| compound | case | functional | WF [eV] |
|---|---|---|---|
| FeCo4Pt | (10-10) film, approx. thickness 10 Å, Mn instead of the outermost Co | PBEsol | 4.01 |